TiGeO4 (Pmn21, orthorhombic), at the lattice parameters of SnGeO4; PBE; me*: 0.44 m₀
Ba2TaIrO6 (barium tantalum iridium oxide) (P4/mmm, tetragonal); PBEsol; cell volume per atom: 13.3 Å^3/atom
SbAlPAs (P3m1, trigonal); PBEsol; cell volume per atom: 26.5 Å^3/atom
LiScTe2 (lithium scandium telluride) (R-3m, rhombohedral); PBEsol; frequency of the lowest Γ-point optical mode (negative values denote imaginary frequencies): 93.26 1/cm
In4Al2P5Sb (Pm), -4.5% uniaxial strain along [001]; HSE06@PBE; theoretical direct band gap: 1.141 eV
Co4GaGe3 (cobalt gallium germanide) (Pmc21, orthorhombic); PET-OMat-S (machine-learned potential); cell volume per atom: 13.3 Å^3/atom
WNbCSi (R3m, rhombohedral); r²SCAN; cell volume per atom: 13.6 Å^3/atom
NbMoN2 (niobium molybdenum nitride) (Cm, monoclinic), (001) plane strained biaxially by -1%; PBEsol; longest Nb–neighbour distance in the first coordination sphere: 2.231 Å; strain perpendicular to the (001) plane: 0.704 %